DFT results

Mg2Ge3O8 [P4_332, No. 212] by DFT (r2SCAN) -> bulk modulus B 149 GPa
Ta2ZnN [P-3m1, No. 164] by DFT (r2SCAN) -> bulk modulus B 207 GPa
Rb2CdZnH2Te2 [Pmc21] by r²SCAN+rVV10 -> bulk modulus B 26 GPa
TaPt10Cu4 [I4/m, No. 87] by DFT (r2SCAN) -> bulk modulus B 241 GPa
Sc2Cr3O12 [P-1] by r²SCAN+rVV10 -> bulk modulus B 34 GPa
RbTaNb12O33 [Pmmm, No. 47] by DFT (r2SCAN) -> bulk modulus B 71 GPa
NbMoNi3Si [P6_3mc, No. 186] by DFT (r2SCAN) -> bulk modulus B 241 GPa
CsTiNb2W8Si22N44 [Pm, No. 6] by DFT (r2SCAN) -> bulk modulus B 73 GPa
Li2Al2GeTe6 [C2, No. 5] by r²SCAN+rVV10 -> bulk modulus B 27 GPa
IrPd2Sb2Te [Pnma, No. 62] by DFT (r2SCAN) -> bulk modulus B 123 GPa
BiGaO3 [Ia-3, No. 206] by DFT (r2SCAN) -> bulk modulus B 122 GPa
TlCaAl3Si5O16 [P-1, No. 2] by r²SCAN+rVV10 -> bulk modulus B 58 GPa
Ta3S2 [I4/mmm, No. 139] by r²SCAN+D4 -> bulk modulus B 77 GPa
Ba2In2O5 [Ama2, No. 40] by r²SCAN+U -> bulk modulus B 102 GPa
BiScO4 [P-1, No. 2] by r²SCAN+rVV10 -> bulk modulus B 155 GPa
WPd3 [I4/mmm, No. 139] by DFT (r2SCAN) -> bulk modulus B 250 GPa
MgSbF5 [P2_1/c, No. 14] by DFT (r2SCAN) -> bulk modulus B 48 GPa
Hf5TaC6 [C2/m, No. 12] by DFT (r2SCAN) -> bulk modulus B 262 GPa
LiLaPd6B [F-43m, No. 216] by DFT (r2SCAN) -> bulk modulus B 130 GPa
Ca2AuAs2 [P-6m2, No. 187] by DFT (r2SCAN) -> bulk modulus B 58 GPa
HfSb2 [I4/mcm] by r²SCAN+rVV10 -> bulk modulus B 99 GPa
Sc7WN9 [R3] by DFT (LDA) -> bulk modulus B 213 GPa
La4YON4 [I4/m, No. 87] by r²SCAN+rVV10 -> bulk modulus B 139 GPa
Ta2WC3 [P6_3mc, No. 186] by DFT (r2SCAN) -> bulk modulus B 354 GPa
W4O11Te2 [I4/mmm, No. 139] by DFT (r2SCAN) -> bulk modulus B 117 GPa
Mg2SnTe2I2 [R-3m, No. 166] by r²SCAN+rVV10 -> bulk modulus B 26 GPa
BaPo [Fm-3m] by r²SCAN+rVV10 -> bulk modulus B 29 GPa
CaLaAsTe [P4_2/mmc, No. 131] by r²SCAN+rVV10 -> bulk modulus B 53 GPa
MgHg2Se2S [Cmc2_1, No. 36] by r²SCAN+rVV10 -> bulk modulus B 55 GPa
Cs5Cu2In2ReSe10 [C2/c, No. 15] by r²SCAN+rVV10 -> bulk modulus B 17 GPa
Li3V4B10F2 [R-3m] by DFT (PBEsol) -> bulk modulus B 169 GPa
MgGa3SnP5 [C2221] by DFT (r2SCAN) -> bulk modulus B 77 GPa